ZrMo3CN3 (Amm2) by TM → heat of formation -0.54 eV/atom